{"formula": "carbon (C)", "sg": "Fd-3m, no. 227", "case": "substitutional Pd impurity, charge -2, spin 1, about C3v symmetry, nucleus: C with 4 C at 1.47 to 1.56 Å, 2.66 Å from the atom with the most spin, mean of 3 alike", "xc": "DD-PBE0 on HSE06 geometries", "¹³C Fermi contact term a [MHz]": -5.49, "b(¹³C) (where A∥ = a + 2b) [MHz]": 0.47, "Voronoi atomic spin population ρ [electrons]": -0.003}
{"formula": "uncoated TiN(100) substrate", "case": "ordered monolayer of the phosphonic acid C6H6F9O3P (R-PO(OH)2 → RPO3H* + ½ H2, R = 1H,1H,2H,2H-perfluorohexyl), molecules packed at 3.74 per nm², 2 to a cell", "xc": "BEEF-vdW on rev-vdW-DF2 geometries", "remark": "not checked against measurements", "ΔE_rxn per molecule (vs uncoated surface + gas, negative if favourable) [eV]": -3.22, "substrate work function before coating [eV]": 3.14}
{"formula": "polar orthorhombic hafnia", "sg": "Pca21, no. 29", "case": "Y incorporated on the Hf sublattice, charge 0, spin 1/2, about C1 symmetry, nucleus: Y with 7 O at 2.15 to 2.43 Å, part of the defect, 4.67 Å from the atom with the most spin", "xc": "PBEsol on HSE06 geometries", "remark": "a lower, rearranged state exists; the defect's images may have set the spin's place; the electron may be partly the host's own; the isotropic part lacks core polarization", "⁸⁹Y isotropic hyperfine coupling constant [MHz]": -1.16, "axial component b of the ⁸⁹Y hyperfine tensor (where A∥ = a + 2b) [MHz]": -1.67}
{"formula": "hydroxylated α-cristobalite SiO2(101) (4.9 OH/nm², single silanols)", "case": "etch step (*O)SnF3 + H2O(g) → *OH + SnF3(OH)(g) (H2O breaking the last Sn-O back bond; once the site has reacted with 2 HF; Sn in place of the reacting Si atom; the site also has a dative bond to *OH), A_cell = 1.63 nm²", "xc": "RPBE//r2SCAN+rVV10", "remark": "r2SCAN+rVV10 missed its lab check on barriers; a better way to the gas may need less; a higher saddle may lie on the way; other bonds change too; the saddle may be that of another motion", "max(E_later − E_earlier) over all pairs of states on the reaction pathway, desorption included [eV]": 0.94}